First-principles data

The v_In-v_O associate in monoclinic IGZO (space group P2/m) (with its cations ordered, in its lowest form at each charge) was studied in HSEsol (remark: not checked against measurements), where its relaxation volume (charge 0) equals 3.5 Å³.
BH₃ on a Si(100)-(2×1) slab whose dimers each hold one OH and one H, with all OH on the same side of the row (coverage 0.85 per nm², intact) was studied in rev-vdW-DF2//r2SCAN+rVV10 (remark: not checked against measurements; counts from the monomer, though the vapour can be largely dimers), where its adsorption energy (negative if bound) equals -1.13 eV.
Within r2SCAN, an O atom (bonded to 3 Zn; 2.79 Å from the defect) at an O vacancy (charge 0; the missing O was bonded to 1 Ga and 2 Zn; nearest metals Zn at 1.3 Å, Ga at 1.8 Å, Zn at 2.8 Å, Ga at 3.0 Å and Zn at 3.1 Å) in amorphous Ga-Zn-O with Ga:Zn = 2:1 (remark: such values missed their lab check; a learned potential made the glass; includes a lasting rearrangement of the glass) is found to have a quadrupole coupling C_Q of ¹⁷O of 4.46 MHz and a field-gradient asymmetry η of 0.84.
Within r2SCAN-D4/SMD//B3LYP-D4, GeH(GeH₃)F-H oxidation at the Ge-H bond (Ge cluster model, oxidant: AcOOH, solvent: water) (3 further explicit waters, etchant at 1 mol/L, an alternative to the lowest path found, one-step oxidation) (remark: this method missed its lab check; ωB97M-V's barriers for Ge and SiGe are far above those from measured etch rates) is found to have a Gibbs energy barrier at 25 °C (largest rise from the reactants or any minimum reached first) of 70.0 kJ/mol.
The N_P-O_P associate in ZB indium phosphide (charge 0, Cs symmetry) was studied in r2SCAN, where its mean distance from O to 3 In neighbours (for the defect's O, 64-site cell, one k-point) equals 2.208 Å, its mean distance from N to 4 In neighbours (for the defect's N, 64-site cell, one k-point) equals 2.247 Å and its net spin moment equals 1 μB.
Within RPBE//r2SCAN+rVV10, an inhibitor layer of butanethiol (bound by BuSH → C4H9S* + ½ H2) on bare Pt(111) (1.67 nm² cell) (remark: r2SCAN+rVV10 missed its lab check on layers' densities and losses) is found to have a saturation coverage (until sites run out or further molecules gain over 1.7 eV less than the first) of 5.4 molecules per nm².
the reaction AlH2(N(CH3)3)* → AlH(N(CH3)3)* + H* on W(110) was studied in harmonic transition-state theory on optB88-vdW//rev-vdW-DF2 (remark: the same calculation in rev-vdW-DF2 missed its lab check on barriers), where its log10 of the forward rate constant in s⁻¹ (200 °C) equals 12.2, its log10 of the forward rate constant in s⁻¹ (300 °C) equals 12.4, its log10 of the forward rate constant in s⁻¹ (400 °C) equals 12.6 and its log10 of the backward rate constant in s⁻¹ (300 °C, per site at unit coverages) equals 10.9.
Ru on Hf's site in monoclinic HfO2 (space group P21/c) (net spin 3 μB at charge +1 and 2 μB at charge 0) was studied in DD-r2SCAN (remark: such values missed their lab check), where its relaxation energy (charge +1, from the geometry of charge 0) equals 0.81 eV, its Huang Rhys factor (charge +1, from the geometry of charge 0) equals 17, its effective phonon energy (charge +1, along the +1/0 configuration coordinate) equals 40 meV, its relaxation energy (charge 0, from the geometry of charge +1) equals 0.86 eV, its Huang Rhys factor (charge 0, from the geometry of charge +1) equals 17 and its effective phonon energy (charge 0, along the +1/0 configuration coordinate) equals 41 meV.